Calculated properties

According to HSE03, Bi2O3 [R-3c] has a computed smallest direct gap of 3.391 eV. In the lab, Bi2O3 (β, tetragonal, P-421c) shows a band gap of 2.58 eV.